First-principles data

r2SCAN meta-GGA gives TiReMn in P-3m1 a density of 11.81 g cm⁻³, a formation energy ΔEcp relative to the most competing phases of 100 meV atom⁻¹, a cohesion energy of 5.37 eV/atom and a density of states at the Fermi level of 0.25 per eV per atom.